First-principles data

Compound  Symmetry  System  Theory  Result  measured
cubic AgTe<sub>2</sub>  Pa-3  -  r2SCAN  theoretical band gap 0.0 eV  -
chalcopyrite BeSiAs2  I-42d  -  HSE06 with spin-orbit coupling  theoretical band gap 1.5 eV  -
cubic GaGd<sub>3</sub>O  Pm-3m  (111) facet  r2SCAN  surface energy 1.1 J/m²  -
B3 BeTe  -  -  DD-RSH-CAM with spin-orbit coupling  theoretical band gap 2.6 eV  band gap 2.8 eV (zinc blende, 300 K, indirect, optical reflection)